DFT results

GGA-PBEsol predicts that the (112̄0) face of ordered Cd₀.₅Hg₀.₅S (P3m1, trigonal) (4.1 Å slab) has a surface energy per unit area of 0.27 J/m2.